DFT results

Compound & Case & Functional & Remark & Result \\
\hline
N_O near the a-SiO₂/a-InGaZnO₄ interface & at a depth of 3.0 Å in amorphous InGaZnO₄ from interface 1 & HISS & one site in one model; the glass itself may hold the carrier; includes a wider rearrangement of the stack; an unsure charge correction; the same calculation in HSE06 missed its lab check & +5/-1 CTL referenced to the VBM of amorphous InGaZnO₄ 2.82 eV \\
carbon substituting for oxygen together with added hydrogen near the amorphous HfO₂/amorphous InGaZnO₄ interface & at a depth of 1.0 Å in amorphous InGaZnO₄ from interface 2 & r2SCAN & one site in one model; one charge is only metastable; the glass itself may hold the carrier; the passivant doesn't stay bonded at the defect; includes a wider rearrangement of the stack; the same calculation in HSE06 missed its lab check & +4/+3 CTL referenced to the VBM of amorphous InGaZnO₄ 1.66 eV \\